First-principles data

Calculations on Mg3InAlO6 (R3m) with TASK yield a calculated widest gap near the Fermi level of 4.527 eV and a calculated gap between filled and empty levels of 4.527 eV. With MACE-MPA-0 (machine-learned potential), we obtain for the (101̄1) face of lanthanum yttrium oxide (LaYO₃) (R3̄, No. 148) (9.8 Å film) a surface energy of 1.2 J/m². With hybrid DFT (HSE06), we obtain for the (1 1 0) face of YNbIr₂Sb₂ (Pmn2₁, No. 31) (8.0 Å film) a calculated band gap of 0.5 eV. With DFT-PBEsol, we obtain for a Ba substitutional on La in Na₂LaO₆I (R3̄, No. 148) (1 in 7) a net spin moment of the cell of 0.999 μB and a largest spin moment on one atom of 0.037 μB. With hybrid DFT (HSE06), we obtain for a sheet of Ge₂ZrF₈ (C2/m, No. 12) (1 layer) (remark: doubtful) a hole mass (harmonic mean over directions) of 1.710 m_e. With SCAN+rVV10, we obtain for the (1 0 0) face of BaMgAl₂Si (Imm2, No. 44) (9.0 Å film) a density of states within about 0.2 eV of the Fermi level of 0.293 states/eV per atom. With rev-vdW-DF2, we obtain for a sheet of HfTaS2Se2 (P2/m) (1 layer) (remark: doubtful) a work function of 5.2 eV. Calculations on the (10-10) surface of Cr3Fe3GeAs2 (P-62m) (5.1 Å film) with DFT (r2SCAN) yield a calculated band gap of 0.0 eV. With optB86b-vdW, we obtain for a sheet of Ni₅GaSe₂ (I4/mmm, No. 139) (2 layers) a density of states within about 0.2 eV of the Fermi level of 0.508 states/eV per atom. Calculations on the (0 1 0) face of Cu₂ZnSnSeTe₃ (Cm, No. 8) (8.5 Å film) with DFT-PBEsol yield an electron affinity of 3.7 eV. With r2SCAN+D3(BJ)-ATM, we obtain for a sheet of ThOI₂ (R3m, No. 160) (1 layer) a formation energy of -2.6 eV per atom. Calculations on a Co substitutional on Pd in Pd₂In₃ (P3̄m1, No. 164) (1 in 12) with DFT (r2SCAN) yield a substitution energy of 1.7 eV.